{"formula": "InGaZnO4", "sg": "P2/m", "case": "nitrogen–nitrogen defect pair (NO–NO), Ga and Zn ordered in rows, charge +1, spin 1/2, on the O site with 2 Ga and 2 Zn at a mean 1.99 Å and the O site with 2 Ga and 2 Zn at a mean 1.99 Å, about C2h symmetry, nucleus: Zn with 4 O at 1.97 to 2.25 Å and 1 N at 2.29 Å, 2.29 Å from the atom with the most spin, mean of 4 alike", "xc": "r2SCAN on HSE06 geometries", "remark": "the isotropic part lacks core polarization", "a_iso(⁶⁷Zn) [MHz]": 19.3, "⁶⁷Zn anisotropic hyperfine constant b (A∥ = a + 2b) [MHz]": 2.59}
{"formula": "ZnO", "case": "silver–nitrogen defect pair (AgZn–NO), charge +2, spin 1, about Cs symmetry, nucleus: Zn with 4 O at 1.92 to 2.11 Å, 2.89 Å from the atom with the most spin, mean of 2 alike", "xc": "r2SCAN on HSE06 geometries", "remark": "the isotropic part lacks core polarization", "a_iso(⁶⁷Zn) [MHz]": 6.03, "⁶⁷Zn anisotropic hyperfine constant b (A∥ = a + 2b) [MHz]": 1.17}
{"formula": "wurtzite AlN", "sg": "P63mc", "case": "Ca on Al's site next to Zn on Al's site, charge 0, spin 1, about C1 symmetry, nucleus: Zn with 4 N at 1.98 to 2.04 Å, part of the defect, 3.96 Å from the atom with the most spin", "xc": "hybrid DFT (HSE06)", "remark": "the isotropic part lacks core polarization", "a_iso(⁶⁷Zn) [MHz]": -14.1, "⁶⁷Zn anisotropic hyperfine constant b (A∥ = a + 2b) [MHz]": 2.01}
{"formula": "bixbyite In2O3", "sg": "Ia-3", "case": "gallium–zinc defect pair (GaIn–ZnIn), charge 0, spin 1/2, on the In site with 6 O at a mean 2.18 Å and the In site with 6 O at a mean 2.19 Å, about C1 symmetry, nucleus: Zn with 5 O at 2.00 to 2.30 Å, part of the defect, 2.66 Å from the atom with the most spin", "xc": "DD-PBE0 on HSE06 geometries", "remark": "a lower, rearranged state exists; the isotropic part lacks core polarization", "a_iso(⁶⁷Zn) [MHz]": -16.7, "⁶⁷Zn anisotropic hyperfine constant b (A∥ = a + 2b) [MHz]": 1.18}